ordered KBr0.75Cl0.25 [#44] / PET-OMAD-S+D3(BJ) (machine-learned potential) / formation energy: -1.92 eV per atom